First-principles data

According to MEAM (force field), the (001) surface of Pt2Cu (Cmcm) (9.7 Å film) has a surface energy σ of 2.09 J/m².

At the TASK level, a cubic zirconium trialuminide(111) slab (4.7 Å film) shows a work function of 4.09 eV. When ZrAl3 (phase not stated) is measured, the work function is 3.31 eV (1400 K, approximate).